Calculated properties

Calculations on the reaction SiH2I2* → SiH2I* + I* on Si-terminated NiSi2(111) precovered with 7.8 Cl per nm² (1.15 nm² cell) with optB88-vdW//rev-vdW-DF2 (remark: the same calculation in rev-vdW-DF2 missed its lab check on clean surfaces' barriers; the surface itself rearranges; the layer rearranges into a higher form than its reference, and a lower one may exist; the barrier may be too high, as the path starts above the reactants' lowest state) yield an E_TS − E(separately adsorbed products) of 0.97 eV.
Calculations on N_O–Si_Al in alpha-aluminium oxide (R-3c, #167) (charge +1, spin 1/2, about C1 symmetry, nucleus: Al with 5 O at 1.86 to 1.97 Å and 1 N at 1.93 Å, 1.93 Å from the atom with the most spin) with HSE06 hybrid DFT (remark: the isotropic part lacks core polarization) yield an aluminum-27 A-tensor principal value closest to zero of -17.7 MHz, an aluminum-27 A-tensor principal value ranked second by magnitude of -21.6 MHz and a principal ²⁷Al hyperfine coupling of largest magnitude of -21.7 MHz.
With rev-vdW-DF2, we obtain for the band of the Si-H stretch of SiH bonded to two Cl and Ge (one mode per cell) at the reacting site after the step SiH2Cl2(g) → SiHCl2* + H* (at two bonded surface atoms (bare Ge and bare Ge)) on otherwise hydrogen-terminated Ge(110) surface (1.4 nm² cell) (remark: not checked against measurements; the product may have lower forms) an infrared intensity per cell for polarization perpendicular to the surface of 0.1 km/mol.
With r2SCAN+rVV10, we obtain for Hf-doped wurtzite Zn0.67Mg0.33O with Hf on 4.17% of cation sites and charge-compensating vacancies on 4.17% of cation sites (stress-free, one quasi-random Zn28Mg16Hf2O48 cell, uniform polarization reversal through the layered hexagonal structure) a V_TS per cation of 22.81 Å^3, a transition-state c/a ratio of 1.341 and a computed band gap (at the transition state) of 2.23 eV.
With RPBE on r2SCAN+rVV10 geometries, we obtain for a shorted capacitor of polar (Pca21) Hf0.5Zr0.5O2 (111) between Ru(0001) electrodes (6 cation planes thick, ordered alloy, hcp Ru strained to fit the film, single domain, polarization counted from cubic fluorite, with Ga in place of all the outermost cations and 1/2 O removed for each outermost cation at its top interface, polarized toward the top interface) (remark: not checked against measurements; an interface reacted) an E_z in the film (+z along the out-of-plane polarization) of 5.5 MV/cm.
Calculations on In_Si–Cr_i in Si (elemental silicon) (in its lowest form at each charge) with HSE06 hybrid DFT yield a ΔE_form at ε_vol = -1.5% (hydrostatic), q = +1, E_F at VBM of 174 meV, a ΔE_form at ε_vol = +1.5% (hydrostatic), q = +1, E_F at VBM of -169 meV, a formation energy relative to the unstrained crystal at -2% biaxial strain in the (001) plane, most stable orientation, defect charge +1, Fermi energy at the valence band edge of 288 meV, a formation energy relative to the unstrained crystal at +2% biaxial strain in the (001) plane, most stable orientation, defect charge +1, Fermi energy at the valence band edge of -194 meV, a change in defect formation energy at -1% strain under uniaxial stress along [110] for charge state +1, most favorable orientation, Fermi level at the VBM of 89 meV and a change in defect formation energy at +1% strain under uniaxial stress along [110] for charge state +1, most favorable orientation, Fermi level at the VBM of -58 meV.
With B3LYP-D4/C-PCM, we obtain for the hydrolysis of the Si–O bond of Si(CH3)(OH)2-OSiH3 (a low-k organosilicate cluster model) in aqueous solution (no further explicit waters, etchant at 1 mol/L, associative path) (remark: this method missed its lab check) a free-energy increase ΔG at 25 °C between the two states identified by ωB97M-V as setting the barrier of 160.5 kJ mol⁻¹.
With ωB97M-V//ωB97X-D3(BJ), we obtain for the gas-phase ligand exchange Cu(P(CH3)3)(acac) + SiH2Cl2 → Cu(P(CH3)3)Cl + SiH2ClOC(CH3)(CHC(CH3)(O)) (acac: acetylacetonate) (remark: not checked against measurements) a reaction enthalpy ΔH_r (298 K) of -34.4 kJ mol⁻¹, a reaction Gibbs energy Δ_rG at 100 °C and 1 bar of -31.4 kJ mol⁻¹, a reaction Gibbs energy Δ_rG at 200 °C and 1 bar of -30.8 kJ mol⁻¹, a reaction Gibbs energy Δ_rG at 300 °C and 1 bar of -30.2 kJ mol⁻¹ and a reaction Gibbs energy Δ_rG at 400 °C and 1 bar of -29.6 kJ mol⁻¹.
With r2SCAN+rVV10 + harmonic transition-state theory on rescaled r2SCAN geometries and vibrations, we obtain for F_i diffusion in hexagonal titanium aluminum nitride Ti2AlN (P6_3/mmc, #194) (in the slowest direction, along [001]) (remark: not checked against measurements; one saddle of the network is mostly a move of host atoms, with an assumed prefactor) a log10 of the diffusion coefficient in m²/s at 100 °C of -77.7, a log10 of the diffusion coefficient in m²/s at 400 °C of -45.4, a log10 of the diffusion coefficient in m²/s at 800 °C of -30.5, an activation energy for diffusion from the Arrhenius slope at 400 °C of 5.36 eV and a log₁₀[D₀/(m² s⁻¹)] at 400 °C of -5.3.
With r2SCAN with HSE06 band edges, we obtain for Cl on P's site in GaAl3P4 (P-43m) (an ordered alloy, in the growth that favours it most, with chemical potentials relative to the elements of -2.23 eV for Cl and -1.05 eV for P) (remark: not checked against measurements) a ΔE_f(q = +2) with the Fermi energy at the VBM of -0.40 eV, a ΔE_f(q = +1) with the Fermi energy at the VBM of 1.40 eV, a ΔE_f(q = 0) with the Fermi energy at the VBM of 3.30 eV and a defect formation energy at mid-gap of 1.91 eV.
With r2SCAN meta-GGA, we obtain for an Ru atom dissolved interstitially in amorphous Ta3N5 (charge 0, mean over cells) (remark: a learned potential made the glass) a Bader charge of ruthenium (Ru) at the saddle point of the diffusion hop of 0.35 e, a total magnetisation at the diffusion saddle point of 0.0 μB, a nearest-neighbour distance of Ru at the migration saddle point of 1.98 Å and a strain energy of the glass at the transition state of migration of 2.06 eV.
With r2SCAN ΔSCF on r2SCAN+rVV10 geometries, we obtain for an N atom (in C6H18HfN3; bonded to 2 C and Hf; one of 3 alike) of the adsorbed product of the step O-H* + Hf(NMe2)4 → O-Hf(NMe2)3* + HNMe2 on hydroxylated wurtzite ZnO(10-10), with 3.0 terminal OH, 3.0 bridging OH and 3.0 H2O per nm² (coverage 0.75 per nm²) (remark: not checked against measurements; the product may have lower forms) a N 1s core-electron binding energy shift (ΔCEBE) relative to N coordinated by 2 C and one Hf in the free TDMAH molecule of -1.04 eV, a ΔBE_initial(N 1s) relative to N bound to 2 C and Hf in gas-phase TDMAHf of -0.17 eV and a part of the N 1s core-level shift arising from screening of the core hole, referenced to N bonded to 2 C and Hf in tetrakis(dimethylamino)hafnium vapor of -0.87 eV.
Calculations on a Zn atom (neighbours O at 1.93, 1.96 and 2.01 Å; H at 1.75 Å; nearest metal Ga at 2.94 Å; 1.75 Å from the defect) at an O vacancy holding one H (charge 0; as H on metal; the missing O was bonded to 1 Ga and 2 Zn; nearest metals Ga at 1.9 Å, Zn at 2.0 Å, Zn at 2.3 Å, In at 2.8 Å and Zn at 3.5 Å) in amorphous indium gallium zinc oxide with an atomic ratio of In:Ga:Zn = 1:1:4 with r2SCAN meta-GGA (remark: a learned potential made the glass; it may ionize in a larger cell; this form is never the stable one in HSE06) yield a N_s↑ − N_s↓ in the atom's PAW sphere of 0.002 electrons, a p contribution to the atom's net spin in its projector augmented-wave (PAW) sphere of 0.002 electrons and a net spin of d character in the atom's projector augmented-wave sphere of 0.003 electrons.
With HSE06 at r2SCAN's lattice, we obtain for Si on Ga's site next to a vacancy of Ga in zinc-blende GaP (F-43m) (charge -2, Cs symmetry) a ⟨d(Si–P)⟩ (defect Si, 4 neighbors, 64-site cell, 1 k-point) of 2.280 Å.
With harmonic transition-state theory on optB88-vdW//rev-vdW-DF2, we obtain for dissociation of adsorbed NH2 into NH* and H* on Al-terminated NiAl(100) (remark: the same calculation in rev-vdW-DF2 missed its lab check on barriers) a lg(k_fwd/s⁻¹) at 200 °C of 1.7, a lg(k_fwd/s⁻¹) at 300 °C of 3.8, a lg(k_fwd/s⁻¹) at 400 °C of 5.2 and a 300 °C reverse rate constant per site at unit coverages, log10(k/s⁻¹) of 4.0.
With DD-PBE0 on HSE06 geometries, we obtain for La on Hf's site next to Zr on Hf's site in HfO2 (Pca21) (charge 0, spin 1/2, about C1 symmetry, nucleus: O with 3 Hf at 2.11 to 2.24 Å and 1 La at 2.43 Å, 4.66 Å from the atom with the most spin) (remark: a lower, rearranged state exists; the electron may be partly the host's own) an isotropic ¹⁷O HFCC of -3.61 MHz, an anisotropic ¹⁷O hyperfine coupling constant b (A∥ = a + 2b) of -3.11 MHz, a ¹⁷O quadrupolar coupling constant C_Q of -1.58 MHz and a net spin within the atom's Voronoi cell of 0.018 electrons.
With PBEsol on rescaled r2SCAN geometries, we obtain for an unsupported (010) film with a thickness of 0.37 nm, made of orthorhombic Ni2Si (dinickel silicide) (Pnma, #62) (2 atomic layers) a density of states at the Fermi level of 0.957 states/(eV atom).
Calculations on the elementary step BHCl* + * → BH* + Cl* on Rh(100) with harmonic transition-state theory on rev-vdW-DF2 (remark: this method missed its lab check on barriers) yield a lg(k_fwd/s⁻¹) at 200 °C of 12.6, a lg(k_fwd/s⁻¹) at 300 °C of 12.6, a lg(k_fwd/s⁻¹) at 400 °C of 12.6 and a 300 °C reverse rate constant per site at unit coverages, log10(k/s⁻¹) of 0.7.
With RPBE on r2SCAN geometries, we obtain for Mn replacing Re at the I_2 fault, (0001) plane, in hexagonal Re (rhenium) (P6_3/mmc, #194) (remark: not checked against measurements; this method finds another magnetic state) a segregation energy at the site closest to the fault plane (negative = bound) of -0.109 eV.
Calculations on Ru_Ti in rutile (titanium(IV) oxide) (charge +1, spin 3/2, about D2h symmetry, nucleus: Ti with 6 O at 1.90 to 2.00 Å, 3.01 Å from the atom with the most spin, mean of 2 alike) with HSE06 hybrid DFT (remark: not checked against measurements) yield an e²qQ/h of ⁴⁷Ti of -16.9 MHz and a η_Q of 0.00.
Calculations on SiClI3 on the Mo/Si-terminated (110) surface of tetragonal MoSi2 with rev-vdW-DF2 yield a shortest silicon-silicon bond from adsorbate to surface of 2.60 Å, a d(I_ads–Mo_surf), shortest of 2.82 Å, a Cl–Si bond length in the adsorbate of 2.13 Å and a Si–I bond length in the adsorbate of 2.73 Å.
With r2SCAN meta-GGA, we obtain for an O atom (bonded to 4 In; 3.04 Å from the defect) at interstitial H (charge -1; as H on metal; nearest metals In at 2.0 Å, In at 2.0 Å, Zn at 2.6 Å, Zn at 3.0 Å and Ga at 3.2 Å) in amorphous In-Ga-Zn oxide (In:Ga:Zn = 5:1:3) (remark: not checked against measurements; a learned potential made the glass; usually not the lowest form at this charge; without the cell's charged background, about 0.2 eV higher per unit of positive charge; with the core hole its sign may differ) an initial-state contribution to the O 1s binding energy shift from the average over O atoms in the defect-free film of 0.20 eV and an initial-state ΔBE(O 1s) vs. the same atom without the defect of -0.07 eV.
Calculations on vacancy-assisted Y migration in hexagonal VN (vanadium(III) nitride) (P-6m2, #187) (on V's site, paired with a vacancy of V, rich limits set by the pure elements or spontaneous vacancies, ignoring other compounds) with RPBE on r2SCAN geometries (remark: the same calculation in r2SCAN missed its lab check; a structure wasn't relaxed in its final electronic state; diffusion in real samples may be far faster) yield a V-rich activation energy for diffusion via equilibrium vacancies of 5.53 eV and a N-rich activation energy for diffusion via equilibrium vacancies of 3.58 eV.
Calculations on the reaction SiClN(CH3)2* → SiN(CH3)2* + Cl* on Co/Si-terminated CoSi2(110) with harmonic transition-state theory on RPBE//rev-vdW-DF2 yield a lg(k_fwd/s⁻¹) at 200 °C of 13.0, a lg(k_fwd/s⁻¹) at 300 °C of 13.1, a lg(k_fwd/s⁻¹) at 400 °C of 13.1 and a 300 °C reverse rate constant per site at unit coverages, log10(k/s⁻¹) of 6.1.